Simulation summary

intermetallic TiFe₄Zn (space group #216); PET-OMat-S (machine-learned potential); K0: 145 GPa
Ru3GaC (space group Pm-3m), on the lattice of Co3GaC; MACE-MPA-0 (machine-learned potential); K0: 727 GPa
Cs₂CuSbCl₆ (space group #225); DFT-r2SCAN; K0: 35 GPa
Mg4Au3Ga (space group R-3m); DFT-r2SCAN; K0: 82 GPa